HfSiAs (space group Pnma) / r2SCAN meta-GGA / magnetic moment per atom 0.00 μ_B/atom
trigonal Gd2GeCl2 (space group P-3m1) / r2SCAN+rVV10 / magnetic moment per atom 0.00 μ_B/atom
hexagonal KAuGe (space group P63/mmc) / DFT (PBE) / magnetic moment per atom 0.00 μ_B/atom
orthorhombic NiIn2 (space group Cmcm) / r2SCAN meta-GGA / magnetic moment per atom 0.00 μ_B/atom
Bi2SiO5 (space group Cmc21) / r2SCAN meta-GGA / magnetic moment per atom 0.00 μ_B/atom
trigonal Ca2OsH6 (space group P-3m1) / r2SCAN meta-GGA / magnetic moment per atom 0.00 μ_B/atom
monoclinic AlReO4 (space group C2/m) / DFT (PBE) / magnetic moment per atom 0.00 μ_B/atom
LaNi2AsN (space group Cmcm) / r2SCAN meta-GGA / magnetic moment per atom 0.00 μ_B/atom
tetragonal BaIr6B2 (space group P4/mmm) / DFT (PBE) / magnetic moment per atom 0.00 μ_B/atom
tetragonal Li2W2O7 (lithium ditungstate) (space group I4/mmm) / r2SCAN+D4 / magnetic moment per atom 0.00 μ_B/atom
rhombohedral RbSb(BO3)2 (space group R-3) / r2SCAN meta-GGA / magnetic moment per atom 0.00 μ_B/atom
tetragonal NdVO4 (neodymium vanadate) (space group I41/amd) / r2SCAN meta-GGA (remark: 4f moments left out) / magnetic moment per atom 0.00 μ_B/atom
orthorhombic YRhGe (space group Pnma) / r2SCAN meta-GGA / magnetic moment per atom 0.00 μ_B/atom
tetragonal KSiBO4 (space group I-4) / r2SCAN meta-GGA / magnetic moment per atom 0.00 μ_B/atom
rhombohedral ThNF (thorium nitride fluoride) (space group R-3m) / r2SCAN+D4 / magnetic moment per atom 0.00 μ_B/atom
monoclinic Li3GaGeO5 (space group C2/m) / r2SCAN meta-GGA / magnetic moment per atom 0.00 μ_B/atom
BaCaSiS4 (space group Pnma) / r2SCAN meta-GGA / magnetic moment per atom 0.00 μ_B/atom
monoclinic Rb2In2S5 (space group C2/c) / r2SCAN+rVV10 / magnetic moment per atom 0.00 μ_B/atom
orthorhombic PbThF8 (space group P21212) / r2SCAN+rVV10 / magnetic moment per atom 0.00 μ_B/atom
tetragonal TiPt2H (space group I-4m2) / r2SCAN meta-GGA (remark: the magnetic order is undecided) / magnetic moment per atom 0.17 μ_B/atom
β-SrCN2 (space group R-3m) / r2SCAN+rVV10 / magnetic moment per atom 0.00 μ_B/atom
tetragonal LiAgO2 (space group P4/mbm) / r2SCAN meta-GGA / magnetic moment per atom 0.00 μ_B/atom
tetragonal HfTiSe (space group P4/nmm) / r2SCAN+rVV10 / magnetic moment per atom 0.00 μ_B/atom
cubic K2SnBr6 (space group Fm-3m) / r2SCAN+rVV10 / magnetic moment per atom 0.00 μ_B/atom
tetragonal BaAg2GeS4 (space group I-42m) / r2SCAN+rVV10 / magnetic moment per atom 0.00 μ_B/atom
trigonal RbAlP2O6Cl2 (space group P-3m1) / r2SCAN meta-GGA / magnetic moment per atom 0.00 μ_B/atom
α-aluminum fluoride / r2SCAN+rVV10 / magnetic moment per atom 0.00 μ_B/atom
hexagonal Cs2LiScBr6 (space group P63mc) / r2SCAN+rVV10 / magnetic moment per atom 0.00 μ_B/atom
L12 TiIr3 (space group Pm-3m) / r2SCAN meta-GGA / magnetic moment per atom 0.00 μ_B/atom
tetragonal KBiF4 (space group P4/mmm) / r2SCAN meta-GGA / magnetic moment per atom 0.00 μ_B/atom
anatase-type tin dioxide / r2SCAN meta-GGA / magnetic moment per atom 0.00 μ_B/atom
Ti4Nb3Al9 (space group P4/mmm) / r2SCAN meta-GGA / magnetic moment per atom 0.00 μ_B/atom